{"compound": "CrVO4", "space_group": "C2/m", "method": "DFT-r2SCAN", "formation energy from the elements [eV/atom]": -2.47}